formula & space group & system & method & remark & result \\
\hline
the reaction CH3Cl* → CH3* + Cl* on N/Ti-terminated TiN(100) & - & - & RPBE//rev-vdW-DF2 & not checked against measurements & ΔE of reaction with adsorbates at infinite separation -1.55 eV \\
gas-phase reaction Ta(CF3)Cl4 → TaCl4 + CF3 & - & - & ωB97M-V//PBE0-D3(BJ) & - & BDE_298 198.0 kJ mol⁻¹; ΔG (298 K, 1 bar) 144 kJ mol⁻¹; ΔG (500 K, 1 bar) 107 kJ mol⁻¹; ΔG (700 K, 1 bar) 72 kJ mol⁻¹ \\
Cu & Fm-3m & [1-10]-oriented step edge on the (110) face, stepped (3 3 -1) face without reconstruction, monolayer steps, 5.3 Å terrace width, 9-coordinate Cu atom counting bonds up to 3.03 Å & GGA-PBEsol & - & outward displacement from the bulk position normal to the vicinal surface -0.01 Å; mean bond strain with respect to the bulk crystal -0.6 %; centre of the occupied d band (εd − EF) -2.56 eV \\
amorphous Ga-Zn mixed oxide with a molar Ga-to-Zn ratio of 1:5 & - & O atom (bonded to 4 Zn; 3.76 Å from the defect) at interstitial H (charge -1; as a hydroxyl; nearest metals Zn at 2.4 Å, Zn at 2.4 Å, Zn at 2.6 Å, Zn at 2.6 Å and Zn at 3.3 Å) & HSE06 on r2SCAN geometries & such values missed their lab check; a learned potential made the glass; it may ionize in a larger cell; metals trap two of the electrons, and in HSE06 such forms are almost never as stable as charge +1; includes a lasting rearrangement of the glass & ¹⁷O quadrupole coupling C_Q (eQV_zz/h) -0.56 MHz \\
amorphous InGaZnO₄ & - & O atom (bonded to 2 In and 2 Ga; 3.43 Å from the defect) at interstitial H (charge -1; as a hydroxyl; nearest metals Ga at 2.2 Å, Zn at 2.3 Å, Ga at 2.7 Å, Ga at 2.7 Å and In at 3.0 Å) & r²SCAN & such values missed their lab check; a learned potential made the glass; metals trap two of the electrons, and in HSE06 such forms are almost never as stable as charge +1; the sign means little, as η is near 1 & ¹⁷O quadrupole coupling C_Q (eQV_zz/h) 2.78 MHz; EFG tensor asymmetry 0.99 \\
the gas-phase reaction Ru(C2H5)Cp(CO)2 + SiF(OSiH3)3 → RuCpF(CO)2 + Si(OSiH3)3(CH2CH3) & - & second reactant: a molecular model of a fluoride; surface modeled: silica & ωB97X-D3(BJ) & - & length of the reacting Ru–C bond in the first reactant 2.13 Å; Ru–C Mayer bond order in the first reactant (reacting bond) 0.91; Hirshfeld charge q_Ru in reactant 1 0.33 e; Si–F interatomic distance for the bond undergoing reaction in the second reactant 1.58 Å; Mayer bond order of the reacting Si-F bond in the second reactant 1.22; Hirshfeld atomic charge of Si at the reaction center in reactant 2 0.63 e \\
HfZrO₄ & Pc & Al dopant on a Zr site (Al_Zr), polar orthorhombic phase, Hf and Zr in alternate (001) planes, charge 0, spin 1/2, about C1 symmetry, nucleus: Al with 6 O at 1.92 to 2.00 Å, part of the defect, 1.97 Å from the atom with the most spin & DD-PBE0 on HSE06 geometries & a lower, rearranged state exists & ²⁷Al CQ 3.11 MHz; local spin population from Voronoi analysis -0.008 electrons \\
a single Rh adatom on Mo(100) & - & - & transition-state theory on r2SCAN+rVV10 with PBEsol's prefactor & this method missed its lab check on barriers; probably depends on the cell's size; the slab's magnetism may be an artefact; the prefactor is assumed, and may be tenfold off & per-path rate constant for adatom exchange with a surface atom at 25 °C 3.1e-07 s⁻¹; per-path rate constant for adatom exchange with a surface atom at 100 °C 0.0019 s⁻¹; per-path rate constant for adatom exchange with a surface atom at 250 °C 41 s⁻¹; per-path rate constant for adatom exchange with a surface atom at 400 °C 10000 s⁻¹ \\
gas-phase dissociative ionization e⁻ + HiPr-fmd → (CH3)2CHNCHNH + iPr⁺ + 2 e⁻ & - & parent molecule: N,N'-diisopropylformamidine & PBE0-D3(BJ)//ωB97X-D3(BJ) & - & thermochemical threshold at 0 K 10.66 eV \\
gaseous IrFCl2 & - & name: dichlorofluoroiridium & ωB97X-D3(BJ) & - & Ir–F interatomic distance 1.853 Å; center-to-ligand d_min(Ir–Cl) 2.172 Å; longest Ir–Cl distance from the central atom to a ligand 2.181 Å; ∠Cl–Ir–Cl 102 °; minimum bond angle θ(Cl–Ir–F) 99 °; θ_max(Cl–Ir–F) 158 ° \\
gaseous Cu(O2CH)2⁻ & - & singlet, rearranged, anion of: bis(formato)copper & ωB97X-D3(BJ) & - & vibrational zero-point energy 1.254 eV \\
W monomer on a pseudomorphic Au monolayer supported on W(110) & - & - & r2SCAN+rVV10 & this method missed its lab check on metal adatoms; a lower site may have been missed; functionals disagree on its spin; the added element's arrangement is assumed; one such structure, met by chance & E_ads (free-atom reference) after it has entered or rearranged the surface -7.301 eV \\
Li–Ca pair (neutral atoms, isolated) & - & putative electronic ground state & scalar-relativistic r2SCAN & - & energy of the highest occupied orbital at an internuclear distance of 1.3 Å -2.79 eV; energy of the highest occupied orbital at an internuclear distance of 1.4 Å -2.83 eV; energy of the highest occupied orbital at an internuclear distance of 1.5 Å -2.84 eV; energy of the highest occupied orbital at an internuclear distance of 1.6 Å -2.83 eV; energy of the highest occupied orbital at an internuclear distance of 1.8 Å -3.55 eV; energy of the highest occupied orbital at an internuclear distance of 2 Å -3.20 eV \\
hexagonal La₂O₃ & - & Al dopant on a La site (Al_La), charge-state-specific ground-state geometry & r²SCAN & not checked against measurements & defect relaxation volume in charge state -1 at EF = E_VBM -2.7 Å^3; relaxation volume (charge state -1, electron reservoir at the CBM) -3.0 Å^3 \\
gaseous Zn(vinyl)2 & - & name: divinylzinc & ωB97M-V//ωB97X-D3(BJ) & - & energy change of the cation on relaxation from the neutral geometry -0.50 eV \\
amorphous In-Ga oxide (In:Ga = 1:1) & - & O atom (bonded to 2 In and 2 Ga at 1.90 to 2.37 Å), defect-free, quenched sample 4 & r2SCAN with semicore states & such values missed their lab check; a learned potential made the glass & ¹⁷O quadrupole coupling C_Q (eQV_zz/h) 2.61 MHz \\
NH adsorbed on hydroxylated α-Al2O3(0001), with 15.3 bridging OH per nm² & - & coverage 0.73 per nm², intact & r2SCAN+rVV10 & at best metastable, as a reacted form is lower in r2SCAN+rVV10 & adsorption-induced deformation energy of the surface 0.53 eV; molecular deformation energy on adsorption 0.01 eV; interaction term of the adsorption energy, with adsorbate and surface in their deformed geometries -1.03 eV; non-local dispersion part of the adsorption energy -0.13 eV; ΔZPE_ads 0.19 eV; ω_max of the adsorbate (harmonic) 3411 cm⁻¹ \\
gaseous RuCpMe⁺ & - & cation of: (cyclopentadienyl)(methyl)ruthenium & ωB97M-V//ωB97X-D3(BJ) & - & ground state multiplicity M 2 \\
C–Ru pair (neutral atoms, isolated) & - & lowest state found, classical two-body scattering using the repulsive portion of V(R), COM collision energy & scalar-relativistic ωB97M-V & not checked against measurements & transport cross section at 100 eV 2.29 Å²; transport cross section at 300 eV 1.43 Å²; transport cross section at 1000 eV 0.686 Å²; transport cross section at 3000 eV 0.302 Å² \\
Al & Fm-3m & interstitial N paired with Ru substituting for Al, supercell, N_sites = 108 & r²SCAN & not checked against measurements; may not be converged with the k-mesh & Eb of the most stable configuration found (Eb > 0 for attraction) 0.037 eV \\
anatase TiO₂ & I4₁/amd & Ti vacancy (V_Ti), q = 0, S = 1, approximate C1 symmetry & DD-PBE0 on HSE06 geometries & such values missed their lab check; the state is in doubt; not corrected for spin contamination; values under 150 MHz may be the supercell's & axial ZFS DSS from the spin-spin interaction alone 54948 MHz; unsigned ZFS E value (electron spin dipolar term only) 104 MHz \\
amorphous In-Ga-Zn-O (In:Ga:Zn = 1:3:2) & - & Ga atom (neighbours O at 1.79, 1.82 and 1.84 Å; nearest metal Ga at 2.67 Å; 1.87 Å from the defect) at an O vacancy (charge +1; the missing O was bonded to 2 Ga and 1 Zn; nearest metals Ga at 1.9 Å, Ga at 1.9 Å, Zn at 2.8 Å, Ga at 3.2 Å and Ga at 3.3 Å) & LAK on r2SCAN geometries & a learned potential made the glass; this form is never the stable one in HSE06 & spin-up minus spin-down s-electron count in the atomic PAW sphere 0.033 electrons; atomic p spin population (PAW sphere) 0.074 electrons; local d spin magnetization in the PAW sphere 0.018 electrons \\
CaRu2P2 & I4/mmm & r2SCAN structure & r²SCAN & - & product of bulk resistivity and electron mean free path for current along a, with constant mean free path 21.6 ×10⁻¹⁶ Ω m²; (ρ₀λ)_c, constant mean free path 14.5 ×10⁻¹⁶ Ω m²; resistivity times electron mean free path (same λ for all states, from the directional mean of the conductivity) 18.6 ×10⁻¹⁶ Ω m² \\
α-cristobalite SiO2(101) with 2.4 OSiMe3 and 2.4 OH per nm² & - & O atom (in CO2; bonded to C, and to Si of the surface; accepting an H bond from O) of reacted CO2 (turned into C2H3O2 (with CH3 from the slab, on Si)), coverage 0.61 per nm² & HSE06 ΔSCF on r2SCAN+rVV10 geometries & not checked against measurements; one of several forms of this termination; other products may be lower & ΔEB(O 1s) relative to C-bonded O in CO₂ gas -3.41 eV \\
a-CaMgSi₂O₆ & - & reaction Si-O + H2O → Si-OH + H-O of one molecule with one Si-O bond, site-averaged over 3 representative bonds & r2SCAN on r2SCAN+rVV10 geometries & the same calculation in r2SCAN+rVV10 missed its lab check on reaction energies; a learned potential made the glass; the search is unsure in glasses with a metal; at some sites the attacked bond doesn't fully break; at some sites it includes a lasting rearrangement of the glass & reaction energy relative to the gas-phase molecule and the pristine glass (negative = exothermic) 0.39 eV \\
the reaction Al(Me-amd)(CH3)2* → Al(Me-amd)(CH3)* + CH3* on Al/Ni-terminated NiAl(110) & - & Me-amd: N,N'-dimethylacetamidinate & RPBE//rev-vdW-DF2 & the reactant is unbound in this method, so this means little & reaction barrier measured from the adsorbed reactant 0.20 eV \\
bare monoclinic HfO2(-111) & - & one impact of a neutral 25 eV Cl atom, incident along the normal, on a line that passes 0.80 Å from O 1.2 Å below the top and 1.59 Å from Hf 1.2 Å below the top, slab at 0 K, depths below the host's highest atom, negative above it & r2SCAN molecular dynamics & one trajectory, not a mean & distance of the incident particle from the nearest target atom 31.2 fs into the simulation 1.50 Å; distance of the incident particle from the nearest target atom 40.4 fs into the simulation 1.97 Å; distance of the incident particle from the nearest target atom 90.2 fs into the simulation 2.33 Å; distance of the incident particle from the nearest target atom 116.6 fs into the simulation 2.47 Å; distance of the incident particle from the nearest target atom 140.2 fs into the simulation 2.64 Å; distance of the incident particle from the nearest target atom 203.8 fs into the simulation 2.59 Å \\
N on Sb's site in free-standing monolayer antimonene (buckled honeycomb) & - & - & r2SCAN+rVV10 + SOC & depends on the cell's size; such values missed their lab check & trap level Et − Ev (0/−) 1.29 eV; trap depth Ec − Et (0/−) -0.06 eV; position of the 0/-1 defect transition level relative to E_vac -3.51 eV \\
MoP & P-6m2 & self-supporting film (orientation (0001), thickness 0.8 nm), 5 atomic layers, Mo-terminated on both sides, ordered F adlayer of 5.5 atoms/nm² on the top surface, T = 300 K, transport along [1-100] & PBEsol + non-self-consistent spin-orbit coupling on rescaled r2SCAN geometries & not checked against measurements & width-normalised ballistic conductance for a chemical potential shift of -0.2 eV 8.67 G₀/nm; width-normalised ballistic conductance for a chemical potential shift of -0.1 eV 7.52 G₀/nm; width-normalised ballistic conductance for a chemical potential shift of +0.1 eV 6.45 G₀/nm; width-normalised ballistic conductance for a chemical potential shift of +0.2 eV 5.97 G₀/nm \\
clean Rh(111) surface & - & In atom (in C2H6In; bonded to 2 C, and to 3 Rh of the surface) of the adsorbed product of the step InMe3 → InMe2* + Me*, θ = 1.01 nm⁻² & PBEsol ΔSCF on r2SCAN+rVV10 geometries & its lab check passed, but had no case like this; its calibration, in a metal, may not carry over; the product may have lower forms & indium 3d5/2 electron binding energy below the Fermi level after calibration against a single experimental peak 443.35 eV \\
one fluorine atom introduced into the amorphous W₂N structure & - & in one cell, at the highest saddle of the easiest endless path, with nearby atoms W 2.06, W 2.08, W 2.26, W 2.51 Å away & r²SCAN & a learned potential made the glass; no mode is imaginary here, as the unstable one also moves the host & F vib. freq. (lowest of 3, fixed host) 48 cm⁻¹; ν2 of F (fixed host, ν1 ≤ ν2 ≤ ν3) 269 cm⁻¹; vibrational frequency ν_max of F (highest of 3 modes, fixed host) 551 cm⁻¹ \\
gaseous VF⁺ & - & quartet, cation of: vanadium monofluoride & ωB97X-D3(BJ) & - & net Hirshfeld charge on the V atom 1.19 e; net Hirshfeld charge on the F atom -0.19 e; Hirshfeld atomic spin population of vanadium 2.96; Hirshfeld atomic spin population of fluorine 0.04 \\